First-principles data

Crystal  Space group  System  Method  Remark  Result
Cr2FeNRu  P4/mmm  under biaxial strain of +2% in the (110) plane  PBEsol  -  near-Fermi-level density of states (DOS, window half-width ≈ 0.2 eV) 1.246 states/eV per atom; E_strain 15.31 meV atom⁻¹; average in-plane normal stress (+ tensile, − compressive) 11.26 GPa
Br4CdCo  -  freestanding sheet, under an in-plane biaxial strain of +2%  PBE  -  avg. NN distance rNN 2.665 Å; vertical distance between the top and bottom atoms 2.945 Å; minimum first-shell distance around Cd 2.808 Å; distance from cadmium to the furthest atom in its first coordination sphere 2.834 Å
In4O4TeSe  Cmmm  -  PBEsol  -  volume 16.7 Å³/atom
EuNb2O6  P4/mmm  ε_[001] = +2%, uniaxial  SevenNet-0 (machine-learned potential)  -  E_strain 4.467 meV atom⁻¹; longitudinal stress in uniaxial tension (+) or compression (−) 4.825 GPa
Co4Fe7Pt3  P4/mmm  -  PBE  -  mass per unit volume 11.39 g cm⁻³; avg. NN distance rNN 2.536 Å; unit-cell parameter a 2.783 Å; c-axis lattice parameter 22.80 Å; Pt-site bond length averaged over the 12 nearest neighbours 2.724 Å
IrPtSi2  Pmn21  at the lattice parameters of IrNiSi2  PBE  -  Fermi-level density of states 0.123 states/eV per atom
Al4O8SnZn  C2/m  -  PBE  doubtful: it includes the strain energy of another functional's geometry  heat of formation -2.17 eV atom⁻¹
Ag5Eu3Mn  R-3  -  PBE+U  -  unit-cell parameter a 8.923 Å; c-axis lattice parameter 19.91 Å